hcp Zr, (101̄1) surface plane, 19.7 Å slab
functional: PBE
electronic density of states near the Fermi level (within about 0.2 eV): 1.252 states/eV per atom

CoB (Pnma, no. 62), (100) surface plane, 10.2 Å slab
functional: LDA
remark: doubtful
electronic density of states near the Fermi level (within about 0.2 eV): 0.549 states/eV per atom

VMn (Pm3̄m, no. 221), (110) surface plane, 9.9 Å slab
functional: LDA (VWN)
remark: doubtful
electronic density of states near the Fermi level (within about 0.2 eV): 0.878 states/eV per atom

CeS, (110) film, about 10 Å thick, with Mn for the outermost Ce
functional: PBE
remark: doubtful
electronic density of states near the Fermi level (within about 0.2 eV): 1.763 states/eV per atom
degree of spin polarisation around EF: -73.61 %
maximum local spin moment: 3.424 Bohr magnetons

NaAlSi (P4/nmm, no. 129)
functional: PBE+D3(BJ)
electronic density of states near the Fermi level (within about 0.2 eV): 0.134 states/eV per atom

AgInTe₂ (R3̄m, no. 166), (112̄0) surface plane, 6.3 Å slab
functional: optB88-vdW
electronic density of states near the Fermi level (within about 0.2 eV): 0.545 states/eV per atom

BiVN₂F₂ (Cmmm, no. 65), (010) surface plane, 3.8 Å slab
functional: PBE
electronic density of states near the Fermi level (within about 0.2 eV): 0.660 states/eV per atom
degree of spin polarisation around EF: 38.64 %
maximum local spin moment: 0.746 Bohr magnetons

Hf2Zr2CN3 (R3m), (11-20) surface, 8.1 Å film
functional: r²SCAN
electronic density of states near the Fermi level (within about 0.2 eV): 0.402 states/eV per atom

TiTaRu2 (P4/mmm)
functional: LDA
electronic density of states near the Fermi level (within about 0.2 eV): 0.787 states/eV per atom
mean magnitude of the group velocity on the Fermi surface: 3.443 10⁵ m/s

MnFePdNi (Ama2, no. 40), (100) surface plane, 4.3 Å slab
functional: PBE
electronic density of states near the Fermi level (within about 0.2 eV): 0.995 states/eV per atom
degree of spin polarisation around EF: -61.84 %
maximum local spin moment: 3.846 Bohr magnetons

bcc Fe, (111) surface plane, 4.0 Å slab
functional: AM05
electronic density of states near the Fermi level (within about 0.2 eV): 1.146 states/eV per atom
degree of spin polarisation around EF: -17.12 %
maximum local spin moment: 2.998 Bohr magnetons

ScTaFeCo (P4mm, no. 99)
functional: r²SCAN
electronic density of states near the Fermi level (within about 0.2 eV): 0.452 states/eV per atom
mean magnitude of the group velocity on the Fermi surface: 4.040 10⁵ m/s
degree of spin polarisation around EF: 60.63 %
maximum local spin moment: 1.248 Bohr magnetons

YPd₂Sb₂ (P4/nmm, no. 129), (100) surface plane, 8.9 Å slab
functional: r2SCAN+rVV10
electronic density of states near the Fermi level (within about 0.2 eV): 0.342 states/eV per atom

Cu₄Al (R3̄m, no. 166), (101̄1) surface plane, 9.0 Å slab
functional: PBEsol
electronic density of states near the Fermi level (within about 0.2 eV): 0.346 states/eV per atom

hcp Co (P6₃/mmc, no. 194), (0001) surface plane, 7.9 Å slab
functional: LDA
electronic density of states near the Fermi level (within about 0.2 eV): 0.933 states/eV per atom
degree of spin polarisation around EF: -63.97 %
maximum local spin moment: 1.650 Bohr magnetons

PtPdGeSi (P2₁/m, no. 11), (010) surface plane, 7.2 Å slab
functional: LDA
electronic density of states near the Fermi level (within about 0.2 eV): 0.444 states/eV per atom

Li₂AuGa (F4̄3m, no. 216), (110) surface plane, 4.4 Å slab
functional: LDA
electronic density of states near the Fermi level (within about 0.2 eV): 0.261 states/eV per atom

ScHfSi (P63/mmc), (10-10) surface, 16.1 Å film
functional: PBE
electronic density of states near the Fermi level (within about 0.2 eV): 0.989 states/eV per atom

ZrTaC2 (P4/mmm), (110) surface, 9.2 Å film
functional: PBE
electronic density of states near the Fermi level (within about 0.2 eV): 0.230 states/eV per atom

La₃In, slab cut parallel to the (111) plane, ~9 Å thick
functional: PBE
electronic density of states near the Fermi level (within about 0.2 eV): 1.393 states/eV per atom

HfZrNbN3 (P3m1), (11-20) surface, 7.9 Å film
functional: r²SCAN
electronic density of states near the Fermi level (within about 0.2 eV): 0.457 states/eV per atom

LaCu2Si2 (I4/mmm), (100) surface, 4.1 Å film
functional: PBE
electronic density of states near the Fermi level (within about 0.2 eV): 0.409 states/eV per atom

rocksalt HfN (Fm3̄m, no. 225), (001) surface plane, 8.9 Å slab
functional: WC
electronic density of states near the Fermi level (within about 0.2 eV): 0.377 states/eV per atom

LaSe, (001) film, about 9 Å thick, with Lu for the outermost La
functional: BLYP
electronic density of states near the Fermi level (within about 0.2 eV): 0.482 states/eV per atom